First-principles data

With r2SCAN meta-GGA, we obtain for monoclinic aluminium niobate (at 600 K) a 100 × F_cubic/F_harmonic at classical thermal displacements of 18, a % of heat-carrying phonon scattering from 4ph processes of 12 and a wave-like tunneling share of κ_L in percent of 11. With r2SCAN meta-GGA, we obtain for Ag2PbO2 (silver plumbite) (C2/c, no. 15) (at 300 K) a 100 × F_cubic/F_harmonic at classical thermal displacements of 23, a % of heat-carrying phonon scattering from 4ph processes of 18 and a wave-like tunneling share of κ_L in percent of 7. With r2SCAN+rVV10, we obtain for Ag1 In2 Sb1 Te2 (I-4m2, no. 119) (at 300 K) a 100 × F_cubic/F_harmonic at classical thermal displacements of 22, a % of heat-carrying phonon scattering from 4ph processes of 31 and a wave-like tunneling share of κ_L in percent of 4. Calculations on AgReO4 (I41/a) (at 300 K) with r2SCAN meta-GGA yield a 100 × F_cubic/F_harmonic at classical thermal displacements of 15, a % of heat-carrying phonon scattering from 4ph processes of 23 and a wave-like tunneling share of κ_L in percent of 31. Calculations on BaBAsS4 (Pnma) (at 300 K) with r2SCAN+rVV10 yield a 100 × F_cubic/F_harmonic at classical thermal displacements of 18, a % of heat-carrying phonon scattering from 4ph processes of 14 and a wave-like tunneling share of κ_L in percent of 8. With r2SCAN+rVV10, we obtain for Ba1 Ga2 Te4 (P4/nbm, no. 125) (at 300 K) a 100 × F_cubic/F_harmonic at classical thermal displacements of 20, a % of heat-carrying phonon scattering from 4ph processes of 8 and a wave-like tunneling share of κ_L in percent of 5. With r2SCAN meta-GGA, we obtain for Pt1 Se1 Sn1 (P213, no. 198) (at 300 K) a 100 × F_cubic/F_harmonic at classical thermal displacements of 15, a % of heat-carrying phonon scattering from 4ph processes of 3 and a wave-like tunneling share of κ_L in percent of 1. Calculations on ordered Ba0.25Sr0.75O (Pm-3m, no. 221) (at 300 K) with r2SCAN meta-GGA yield a 100 × F_cubic/F_harmonic at classical thermal displacements of 16, a % of heat-carrying phonon scattering from 4ph processes of 16 and a wave-like tunneling share of κ_L in percent of 8.